First-principles data

Q: What does r2SCAN ΔSCF on r2SCAN+rVV10 geometries give for a surface Ni atom (bonded to 4 Si, and to C and Zn of the adsorbate; 0.3 Å above the adsorbate-free surface's top heavy atom) beside intact adsorbed ZnEt2 on clean NiSi(010) (Pnma setting, b the shortest axis) (coverage 0.44 per nm²) (remark: its lab check passed, but had no case like this; the thin slab distorts; the surface is metastable, as it has a lower form; at best metastable, as a reacted form is lower)?
A: The ΔBE(Ni 2p3/2) vs. the substrate peak is -0.66 eV, the initial-state part of BE(Ni 2p3/2) − BE(substrate Ni 2p3/2) is -0.60 eV and the Ni 2p3/2 core-level shift from the substrate line (final-state part only) is -0.06 eV.